## ZnScAsSe (R3m, #160)
hybrid DFT (HSE06) results
E_form: -1.0 eV per atom

## SrYAuS3 (Cmcm, #63)
DFT (PBEsol) results
E_form: -1.6 eV per atom

## MgAl2Se4 (R-3m, #166)
r2SCAN+D3(BJ) results
E_form: -1.1 eV per atom

## TiIr (Cmmm, #65)
AM05 results
E_form: -0.8 eV per atom

## LaBiO2Se (I4mm)
DFT (r2SCAN) results
E_form: -2.2 eV per atom

## Zr6GaSi (P-6m2, #187)
hybrid DFT (HSE06) results
remark: doubtful: it includes the strain energy of another functional's geometry
E_form: -0.4 eV per atom

## Zr6Ga2FeN3 (C2/m, #12)
optB86b-vdW results
remark: doubtful: it includes the strain energy of another functional's geometry
E_form: -1.1 eV per atom

## Mo6GeSi2 (P-62m, #189)
DFT (PBEsol) results
E_form: -0.2 eV per atom

## CuSiAsTe (R3m)
hybrid DFT (HSE06) results
E_form: -0.1 eV per atom

## Ag2ZnGeTe4 (I-4)
MS1 results
remark: doubtful: it includes the strain energy of another functional's geometry
E_form: -0.2 eV per atom

## Ti4S5Te3 (P3m1, #156)
r2SCAN+rVV10 results
E_form: -1.3 eV per atom

## HfSnS2Se2 (Pm)
BEEF-vdW results
E_form: -0.9 eV per atom